monoclinic In15RhTe8S16 [Cm, No. 8], no spin | HSEsol | ΔEf -0.53 eV/atom
tetragonal Mn3FeAl4 [P4/mmm, No. 123] | DFT-r2SCAN | ΔEf -0.29 eV/atom
tetragonal HfZn2Al [P4/mmm, No. 123] | DFT-PBEsol | ΔEf -0.34 eV/atom
monoclinic La2CoIrO6 [P21/c, No. 14] | DFT-r2SCAN | ΔEf -2.41 eV/atom
SrMn2F6 [P-31m] | r2SCAN+U | ΔEf -3.35 eV/atom
rhombohedral Na2TiTeO6 [R3, No. 146] | DFT-r2SCAN | ΔEf -2.13 eV/atom
tetragonal TiSnO4 [P-421m, No. 113] | r2SCAN+rVV10 | ΔEf -2.63 eV/atom
monoclinic Mg2HgTe3 [Cc, No. 9] | r2SCAN+rVV10 | ΔEf -0.73 eV/atom
orthorhombic SiH2 [Cmcm, No. 63] | DFT-HSE06 | ΔEf 0.02 eV/atom
Hf5CN3F [R3m], no spin | DFT-r2SCAN | ΔEf -1.69 eV/atom
rhombohedral Bi25AlO39 [R3, No. 146], no spin | DFT-r2SCAN | ΔEf -1.35 eV/atom
tetragonal Cu2HgGeTe4 [I-42m, No. 121] | HSE06+D3 | ΔEf -0.15 eV/atom
triclinic AgC6N5H4 [P-1, No. 2] | r2SCAN+rVV10 | ΔEf 0.16 eV/atom
orthorhombic BiCuSe2 [Pnma, No. 62] | r2SCAN+rVV10 | ΔEf -0.30 eV/atom; vs experiment: BiCuSe2 (phase not stated): formation enthalpy = -105.9 kJ/mol (298 K, EMF)
monoclinic Gd3ScTa12O36 [Cm, No. 8] | DFT-r2SCAN | ΔEf -3.27 eV/atom
tetragonal Sc2Mg2Cu [I4/mmm, No. 139] | DFT-r2SCAN | ΔEf -0.13 eV/atom
monoclinic Ta2V2C3 [C2/m, No. 12] | revTPSS | ΔEf -0.68 eV/atom
hexagonal SrMg3In2 [P6/mmm, No. 191] | r2SCAN+rVV10 | ΔEf -0.25 eV/atom
orthorhombic Mg2ZrO4 [Imma, No. 74] | DFT-r2SCAN | ΔEf -3.22 eV/atom
tetragonal samarium vanadate [I41/amd, No. 141] | DFT-HSE06 | ΔEf -3.14 eV/atom
LuZr26O54 [Fm-3m] | DFT-r2SCAN | ΔEf -3.67 eV/atom
orthorhombic CaFe6Al6 [Immm, No. 71] | DFT-r2SCAN | ΔEf -0.24 eV/atom
monoclinic ScB3O6 [C2, No. 5] | DFT-r2SCAN | ΔEf -2.88 eV/atom
GaTe [I4/mcm] | r2SCAN+rVV10 | ΔEf -0.23 eV/atom; vs experiment: GaTe (C2/m): formation enthalpy = -78 kJ/mol (298 K, calorimetry)
monoclinic C4H4N8 [P21/c, No. 14] | DFT-r2SCAN | ΔEf 0.15 eV/atom
monoclinic Sr8Bi11TaO38 [P2, No. 3] | DFT-r2SCAN | ΔEf -1.72 eV/atom
rhombohedral Sc2CO [R-3m, No. 166] | DFT-PBEsol | ΔEf -1.99 eV/atom
tetragonal Ba16ZnSc7Mo8O48 [I4mm, No. 107] | r2SCAN+U | ΔEf -3.05 eV/atom
orthorhombic strontium metatantalate [Pnma, No. 62] | r2SCAN+rVV10 | ΔEf -3.34 eV/atom
tetragonal CaFePH [P4/nmm, No. 129] | DFT-r2SCAN | ΔEf -0.79 eV/atom
hexagonal Hf3Se2 [P63/mmc, No. 194] | DFT-r2SCAN | ΔEf -1.10 eV/atom
rhombohedral NaInS2 [R-3m, No. 166] | DFT-r2SCAN | ΔEf -1.11 eV/atom